- AgCu$_2$GaS$_4$ (Pmn2$_1$, No. 31), Zn atom occupying a Ga lattice site (Zn$_{\mathrm{Ga}}$), 1 in 4: HSEsol DOS within ~0.4 eV of E$_F$ 0.526 states/eV per atom